Simulation summary

1. ordered PuSe0.25S0.75 (Pm-3m), biaxially strained by +2.4% in the (001) plane: HSEsol calculated band gap 0.00 eV
2. Hf2SnSSe5 (P3m1): LDA calculated band gap 0.27 eV
3. Cs4NiPtSe4 (Cm): evGW0@PBEsol calculated band gap 1.76 eV
4. MnAgCu2 (R-3m), pressure: 10 GPa: r²SCAN calculated band gap 0.00 eV
5. CuAgPO3 (Pc): HSE06 calculated band gap 2.32 eV
6. MnTi2Se4 (C2/m), ↑↑ spin arrangement: WC calculated band gap 0.00 eV
7. NpAsS (P4/nmm), biaxially strained by +1% in the (001) plane: HSE06 calculated band gap 0.00 eV
8. NbW2MoS8 (Pmm2): HSE06+D3(BJ) calculated band gap 0.00 eV
9. BaRuCoO6 (P-31m): HSE06 calculated band gap 0.00 eV
10. BiScO3 (bismuth scandate) (Pcca): MS1 calculated band gap 2.46 eV
11. Pb2Nd2ZnW2O12 (R-3): r²SCAN calculated band gap 2.11 eV
12. NbW5 (C2/m): HSE06 calculated band gap 0.00 eV
13. Na6AsPS8 (Pm), -1% [001] uniaxial strain: PBE0 calculated band gap 4.18 eV
14. C26H16O2 (P2_1/c), biaxially strained by +1% in the (010) plane: LDA calculated band gap 1.86 eV
15. AgH4WNSe4 (I-4): DD-RSH-CAM calculated band gap 2.25 eV
16. KPN2 (Fd-3m): mBEEF calculated band gap 3.58 eV
17. M-niobia (I4/mmm), -1% [110] uniaxial strain: GGA-PBEsol calculated band gap 1.31 eV; vs expt.: unstrained Nb2O5 (phase not stated): band gap 3.4 eV (approximate)
18. BaCaAl2O5 (Cm), constrained to the SrCaAl2O5 lattice: HSE06 calculated band gap 4.28 eV
19. La2Cu2S5 (P4_2/m): HSEsol calculated band gap 0.00 eV
20. Cd4ZnSe3STe (C2), ordered Imm2 structure with 20% unlike-atom pairs: GGA-PBEsol (remark: doubtful: it relaxed to a cell whose proportions differ from the given one's by over 8%) calculated band gap 0.41 eV
21. LaO2 (Fm-3m): MS1 (remark: doubtful: a missing or small moment may come from starting with too little spin, or none) calculated band gap 0.00 eV
22. Zr2Nb2CN (P3m1): WC calculated band gap 0.00 eV
23. double perovskite LiLa2TaO6, pressure: 6 GPa: HSE06 calculated band gap 5.66 eV
24. Ga6AlInAs7Sb (Cm): optB86b-vdW calculated band gap 0.17 eV